r²SCAN run on Cr4Pt15Cu [P4/mmm] finished: atomic volume = 14.8 Å³/atom